Computed values

Crystal	Symmetry	Case	Method	Remark	Result
low-density amorphous InGaZnO4 (4.75 g/cm³)	-	Ga atom (bonded to 4 O at 1.82 to 1.88 Å) (the lower in coupling of 2 such), defect-free, melt-quenched sample 4	DFT (r2SCAN)	such values missed their lab check; a learned potential made the glass	⁷¹Ga C_Q 14.2 MHz; EFG asymmetry parameter η 0.21
the gas-phase reaction TiH4 + NH3 → TiH3(NH2) + H2	-	-	ωB97M-V//PBE0-D3(BJ)	not checked against measurements; the reactants first form a complex; the barrier from the reactants' complex may be much higher	enthalpy of activation at 298 K (one step, relative to separated reactants) -24.5 kJ mol⁻¹; activation Gibbs energy ΔG‡ at 298 K and 1 bar for a single step, with separated reactants as the zero of energy 11 kJ mol⁻¹; activation Gibbs energy ΔG‡ at 500 K and 1 bar for a single step, with separated reactants as the zero of energy 36 kJ mol⁻¹; activation Gibbs energy ΔG‡ at 700 K and 1 bar for a single step, with separated reactants as the zero of energy 60 kJ mol⁻¹
diamond cubic Si	Fd-3m	Sb on Si's site next to a vacancy of Si, charge -2, spin 1/2, about D3d symmetry, nucleus: Si with 4 Si at 2.36 to 2.37 Å, 6.06 Å from the atom with the most spin, mean of 6 alike	DD-PBE0 on HSE06 geometries	probably depends on the cell's size; sensitive to the k-mesh	local spin population from Voronoi analysis 0.007 electrons
pristine β-Si3N4(10-10)	-	etch step CHF3(g) → CHF2 (on 1 N) + F (on 1 Si), with the surface's N-Si parted (CHF3 breaking its C-F bond), 1.32 nm² surface cell	r2SCAN+rVV10	not checked against measurements	adsorption energy E_ads before reaction (negative = exothermic) -0.54 eV; energy of the product state with respect to the non-interacting reactants -4.74 eV
β-gallia	C2/m	barium atom occupying a gallium lattice site (Ba(Ga)), at the 4i position with 4 O nearest neighbours, average bond length 1.85 Å, with elemental reservoirs	rev-vdW-DF2 with HSE06 band edges	not converged with the cell's size; not checked against measurements	formation energy with the Fermi level at midgap 2.98 eV; thermodynamically stable charge state at E_F = E_VBM + E_g/2 -1 e
O vacancy adjacent to the Si(001)/SiO2 interface in model 2	-	1.4 Å into the Si from interface 1, total charge 0, reaction: Si-Si + H2 → Si-H + H-Si	hybrid DFT (HSE06)	one path at one site in one model; may include a change elsewhere in the stack; not checked against measurements	transition-state energy relative to the isolated neutral site and gas-phase H2 2.34 eV; final-state energy on the reaction path, measured from the unreacted neutral site and isolated H2 0.44 eV
gaseous IrCl2Br⁺	-	quartet, cation of: bromodichloroiridium	PBE0-D3(BJ)//ωB97X-D3(BJ)	a ground state's spin is unsure	electronic energy of the doublet relative to the quartet 0.04 eV
MgO (magnesium monoxide)	-	magnesium divacancy (v(Mg)–v(Mg)), charge -2, spin 1, about D2h symmetry, nucleus: Mg with 6 O at 2.04 to 2.16 Å, 2.11 Å from the atom with the most spin, mean of 4 alike	PBEsol on HSE06 geometries	-	e²qQ/h for ²⁵Mg 3.33 MHz; local spin population from Voronoi analysis -0.004 electrons
Cu substituting for Al at the (211) twin boundary in θ-CuAl2	-	1.36 solutes per nm² of boundary	DFT (r2SCAN)	may include another fault beside the boundary	d_min(Cu-Al) 2.44 Å; minimum Cu-Cu distance 2.47 Å; net atomic charge of the Cu solute from Bader analysis -0.90 e; GB expansion along the plane normal, referenced to the clean GB -0.03 Å
the gas-phase dissociative electron attachment e⁻ + CF3COF → CF2CFO + F⁻	-	parent molecule: trifluoroacetyl fluoride	CCSD(T)//ωB97X-D3(BJ)	not checked against measurements	thermochemical threshold E_th(0 K) 1.69 eV
AlN	P63mc	recoiling Al atom, wurtzite structure, bonded to 4 N, 192-atom cell at 0 K, kicked along [0.78 0.11 -0.89 -1], 52° from pointing at a bonded neighbour, on a line that passes 1.0 Å from the Al atom 4.2 Å ahead	r2SCAN molecular dynamics	-	peak kinetic energy of any non-PKA atom (11.9 eV recoil) 1.2 eV; peak kinetic energy of any non-PKA atom (14.3 eV recoil) 1.9 eV; peak kinetic energy of any non-PKA atom (17.2 eV recoil) 1.6 eV; peak kinetic energy of any non-PKA atom (20.6 eV recoil) 1.7 eV; peak kinetic energy of any non-PKA atom (24.8 eV recoil) 2.1 eV; peak kinetic energy of any non-PKA atom (29.7 eV recoil) 3.0 eV
HF adsorbed on bare TiN(111), ending in Ti	-	coverage 1.08 per nm², intact	rev-vdW-DF2	the same calculation in r2SCAN+rVV10 missed its lab check; at best metastable, as a reacted form is lower in r2SCAN+rVV10	binding energy to the surface (negative if bound) -0.47 eV
the gas-phase ion-pair formation e⁻ + ReO2Cl → ReOCl⁺ + O⁻ + e⁻	-	-	CCSD(T)//ωB97X-D3(BJ)	not checked against measurements; some of this molecule's thresholds have a large triples correction	thermochemical threshold E_th(0 K) 14.41 eV
the reaction Rh(acac)(cod)* → Rh(CH3C(O)CHC(CH2)O)(cod)* + H* on Rh(111) precovered with 10.2 H per nm²	-	1.57 nm² cell, acac: acetylacetonate, cod: 1,5-cyclooctadiene	harmonic transition-state theory on RPBE//rev-vdW-DF2	may be too fast, as any rise to the separated fragments isn't counted; the reactant is unbound in this method, so this means little	log10 k_fwd (s⁻¹) at 200 °C 7.1; log10 k_fwd (s⁻¹) at 300 °C 8.2; log10 k_fwd (s⁻¹) at 400 °C 9.0
low quartz (silicon(IV) oxide)	-	carbon at an interstitial site (C(i)), charge -1, spin 1/2, about C1 symmetry, nucleus: O with 2 Si at 1.61 to 1.63 Å, 2.87 Å from the atom with the most spin, the lower in isotropic coupling's size of 2 such	r2SCAN on HSE06 geometries	in a test radical the isotropic part was over 25% off the all-electron value	¹⁷O isotropic hyperfine coupling constant -4.22 MHz; axial component of the ¹⁷O hyperfine tensor, (A∥ − A_iso)/2 -1.75 MHz
decomposition of adsorbed BH2N(C(CH3)(NCH3))(CH3) to adsorbed BHN(C(CH3)(NCH3))(CH3) and adsorbed H over Ni(111)	-	-	rev-vdW-DF2	this method missed its lab check	forward barrier E_a,fwd, referenced to the adsorbed reactant 0.21 eV; transition-state energy referenced to the vapor-phase reactant -2.12 eV